At the HSE06+BSE level, the (010) InAlS$_2$ surface (Ima2, #46) (4.5 Å film) shows an exciton binding energy (lowest direct state) of 1.099 eV and an excitation energy of the lowest-lying bright excitonic state of 1.863 eV.
According to BEEF-vdW, a neutral P self-interstitial in Ga$_7$P$_2$AsSb$_4$ (R3m, #160) (42-atom cell, from the pure elements) (remark: doubtful: it includes the strain energy of another functional's geometry) has an energy of formation of 2.16 eV.
According to rev-vdW-DF2, HfPdGe (P6$_3$mc, #186) has an electronic density of states near the Fermi level (within about 0.4 eV) of 0.258 states/eV per atom.
According to r²SCAN, a Hf dopant on an In site (7-fold site) in Pd$_3$In$_7$ (Im$\bar{3}$m, #229) (1 in 28) has an electronic density of states near the Fermi level (within about 0.4 eV) of 0.245 states/eV per atom.
At the MACE-MPA-0 (machine-learned potential) level, the (001) MgAuAg$_3$ surface (Cmcm, #63) (8.1 Å film) shows a surface energy γ of 0.86 J/m2.
According to PET-MAD-S 1.6 (machine-learned potential), MgHgCd$_6$S$_4$Se$_4$ (Pm, #6) has a compression modulus of 53 GPa.
At the PBEsol level, a slab cut parallel to the (001) plane of cerium sesquisulfide (about 8 Å thick, with Se for the outermost S) shows a work function Φ of 3.78 eV.
According to HSE06, a Ge dopant on an Al site (next to 6 Al and 6 Ta) in TiTa$_5$Al$_2$C$_4$ (P3m1, #156) (1 in 8) has an electronic density of states near the Fermi level (within about 0.4 eV) of 0.214 states/eV per atom.